SiHF$_{3}$* on Ru(0001) by r2SCAN+rVV10//rev-vdW-DF2 (remark: the same calculation in rev-vdW-DF2 missed its lab check) -> adsorption energy E$_{ads}$ (negative = bound) -0.33 eV, formation energy relative to HF(g), SiH$_{4}$(g) and H$_{2}$(g) -4.49 eV
ClF3 adsorbed on bare amorphous InGaZnO4, coverage 0.86 per nm², intact by rev-vdW-DF2//r2SCAN+rVV10 (remark: not checked against measurements; partly dissociated, with a bond stretched by over 18%; one small patch, and a learned potential made the glass; at best metastable, as a reacted form is lower in r2SCAN+rVV10) -> adsorption energy (negative if bound) -1.12 eV
EtOH adsorbed on amorphous SiO2 with 4.1 Si-CH3 per nm², coverage 0.69 per nm², intact by r2SCAN+rVV10 (remark: not checked against measurements; one small patch, and a learned potential made the glass) -> adsorption energy (negative if bound) -0.50 eV
fluorine adatom on a free-standing MoSe$_{2}$ monolayer, adsorbate loading of 0.66 per nm² by HSE06-D3//r2SCAN+rVV10 (remark: not checked against measurements) -> adsorption energy (negative if bound) -1.34 eV, E$_{ads}$ (vs. ½ F$_{2}$) -0.57 eV
Hf(NMe2)4 adsorbed on bare monoclinic WO3(001), adsorbed as the whole molecule, 0.92 per square nanometre by RPBE-D3//r2SCAN+rVV10 (remark: not checked against measurements; the gap nearly closes, so it's sensitive to the cell and method) -> adsorption energy (negative if bound) -1.18 eV
SiH$_{3}$F adsorbate on NbSi$_{2}$(10$\bar{1}$2), Si-terminated by optB88-vdW//rev-vdW-DF2 (remark: the same calculation in rev-vdW-DF2 missed its lab check; some starts fell apart, so it may be short-lived) -> adsorption energy E$_{ads}$ (negative = bound) -0.85 eV, formation energy relative to HF(g), SiH$_{4}$(g) and H$_{2}$(g) -2.01 eV
adsorbed NF$_{3}$ on a fluorinated α-Al$_{2}$O$_{3}$ (0001) surface carrying 15.3 bridging F atoms per nm², adsorbed as the whole molecule, 0.73 per square nanometre by HSE06-D3//r2SCAN+rVV10 (remark: not checked against measurements) -> adsorption energy (negative if bound) -0.12 eV
NH adsorbed on bare monoclinic ZrO2(-111), coverage 0.75 per nm², intact by RPBE-D3//r2SCAN+rVV10 (remark: not checked against measurements) -> adsorption energy (negative if bound) -2.23 eV
Al(CH$_{3}$)$_{2}$Cl(ads) on Al$_{3}$Sc(111) with Al/Sc termination by r2SCAN+rVV10//rev-vdW-DF2 (remark: the same calculation in rev-vdW-DF2 missed its lab check; some starts fell apart, so it may be short-lived) -> adsorption energy E$_{ads}$ (negative = bound) -1.50 eV, formation energy ΔE$_{f}$ with respect to solid aluminum and gaseous CH$_{4}$, HCl and H$_{2}$ -1.28 eV
SiMe3(NMe2) adsorbed on bare β-Si3N4(0001), adsorbed as the whole molecule, 0.67 per square nanometre by CCSD(T)-corrected RPA+rSE//r2SCAN+rVV10 (remark: not checked against measurements; the surface is metastable, as it has a lower form; at best metastable, as a reacted form is lower in r2SCAN+rVV10) -> adsorption energy (negative if bound) -2.48 eV
W(NtBu)2(NMe2)2 adsorbed on Si(111), with one H on each top Si atom, adsorbed as the whole molecule, 0.65 per square nanometre by ωB97M-V//r2SCAN+rVV10 (remark: not checked against measurements) -> adsorption energy (negative if bound) -0.73 eV
NiI$_{2}$(ads) on NiSi(111) with Ni/Si termination by RPBE//rev-vdW-DF2 (remark: the same calculation in rev-vdW-DF2 missed its lab check; some starts fell apart, so it may be short-lived) -> adsorption energy E$_{ads}$ (negative = bound) -2.93 eV, energy of formation from Ni(s), HI(g) and H$_{2}$(g) -2.54 eV
Hf(OiPr)4 adsorbed on bare W(110), coverage 0.67 per nm², intact by vdW-DF2 (remark: the same calculation in r2SCAN+rVV10 missed its lab check; counts from the monomer, though the vapour can be largely dimers) -> adsorption energy (negative if bound) -2.20 eV
InMe3 adsorbed on hydroxylated monoclinic HfO2(-111), with 2.3 terminal OH, 2.3 bridging OH and 2.3 H2O per nm², coverage 0.76 per nm², intact by r2SCAN+rVV10 (remark: not checked against measurements; a bond of the surface opens) -> adsorption energy (negative if bound) -1.15 eV
N$_{2}$/C54-TiSi$_{2}$(001) adsorption system with a bare substrate, adsorbed as the whole molecule, 0.64 per square nanometre by rev-vdW-DF2 (remark: not checked against measurements; may include a relaxation of the slab itself; the thin slab distorts; the surface is metastable, as it has a lower form; a bond of the surface opens) -> adsorption energy (negative if bound) -0.98 eV
TiCl$_{4}$ on Ge(111) terminated by one H atom per surface Ge atom, adsorbed as the whole molecule, 0.80 per square nanometre by RPBE-D3//r2SCAN+rVV10 (remark: not checked against measurements; the gap nearly closes, so it's sensitive to the cell and method) -> adsorption energy (negative if bound) -0.38 eV